First-principles data

a-InGaZnO (In:Ga:Zn = 3:2:1), O atom (of a hydroxyl; neighbours In at 2.15 Å (which has 6 O), In at 2.19 Å (5 O), Zn at 2.42 Å (5 O); H at 0.985 Å; 0.98 Å from the defect) at interstitial H (charge +1; as a hydroxyl; nearest metals In at 2.4 Å, In at 2.6 Å, Ga at 2.6 Å, Ga at 2.6 Å and Zn at 2.7 Å), spectral broadening 1 eV, measured ZnO peak used as the energy calibration standard
functional: r2SCAN with a full core hole
remark: such values missed their lab check; a learned potential made the glass
oxygen K-edge XAS onset (0.25 Mb cross-section threshold): 533.36 eV
normalized first moment of the O K-edge XAS spectrum over 528–548 eV: 539.07 eV
oxygen K-edge absorption peak energy (1st of 3 peaks): 535.1 eV
energy position of oxygen K-edge XANES peak 2 of 3: 538.1 eV
energy of the 3rd of 3 peaks in the O K-edge XAS spectrum: 539.7 eV